We ran r2SCAN+U on PrNiO3 in R-3c and found that its field gradient Vzz (Ni) is -0.43 ×10²¹ V/m², its field gradient's asymmetry (Ni) is 0.00, its quadrupole coupling size (Ni) is 1.69 MHz, its highest NQR line (Ni) is 0.843 MHz, its field gradient Vzz (O) is 11.3 ×10²¹ V/m² and its field gradient's asymmetry (O) is 0.04.

We ran DFT (r2SCAN) on AgAu7In2Sb2 in C2/m and found that its field gradient Vzz (Sb) is 11.5 ×10²¹ V/m², its field gradient's asymmetry (Sb) is 0.46, its quadrupole coupling size (Sb) is 151 MHz and its highest NQR line (Sb) is 43.5 MHz.

We ran DFT (r2SCAN) on YMnPdSi2 in I-4m2 and found that its field gradient Vzz (Pd) is -1.38 ×10²¹ V/m², its field gradient's asymmetry (Pd) is 0.36, its quadrupole coupling size (Pd) is 22.0 MHz, its highest NQR line (Pd) is 6.45 MHz, its field gradient Vzz (Si) is -1.89 ×10²¹ V/m² and its field gradient's asymmetry (Si) is 0.05.

When Zr5Ge2Bi2 in Cmce is calculated with DFT (r2SCAN), the field gradient Vzz (Ge) is 6.69 ×10²¹ V/m², the field gradient's asymmetry (Ge) is 0.12, the quadrupole coupling size (Ge) is 31.7 MHz, the highest NQR line (Ge) is 5.28 MHz, the field gradient Vzz (Bi) is 18.1 ×10²¹ V/m² and the field gradient's asymmetry (Bi) is 0.39.

When Na2CdIrCl8 in P2/m is calculated with r2SCAN+rVV10, the field gradient Vzz (Na) is 0.68 ×10²¹ V/m², the field gradient's asymmetry (Na) is 0.56, the quadrupole coupling size (Na) is 1.70 MHz, the highest NQR line (Na) is 0.893 MHz, the field gradient Vzz (Cd) is -17.4 ×10²¹ V/m² and the field gradient's asymmetry (Cd) is 0.57.

When V3Ni in Pm-3n is calculated with DFT (r2SCAN), the field gradient Vzz (V) is 3.38 ×10²¹ V/m², the field gradient's asymmetry (V) is 0.01, the quadrupole coupling size (V) is 4.25 MHz, the highest NQR line (V) is 0.910 MHz, the field gradient Vzz (Ni) is 0.17 ×10²¹ V/m² and the field gradient's asymmetry (Ni) is 0.83.

When K2Ag2GeSe4 in Fddd is calculated with r2SCAN+rVV10, the field gradient Vzz (K) is -1.70 ×10²¹ V/m², the field gradient's asymmetry (K) is 0.44, the quadrupole coupling size (K) is 2.47 MHz, the highest NQR line (K) is 1.28 MHz, the field gradient Vzz (Ag) is -18.3 ×10²¹ V/m² and the field gradient's asymmetry (Ag) is 0.30.

We ran DFT (r2SCAN) on LaVO4 in I41/a and found that its field gradient Vzz (La) is -8.13 ×10²¹ V/m², its field gradient's asymmetry (La) is 0.00, its quadrupole coupling size (La) is 40.5 MHz, its highest NQR line (La) is 8.67 MHz, its field gradient Vzz (V) is 3.54 ×10²¹ V/m² and its field gradient's asymmetry (V) is 0.00.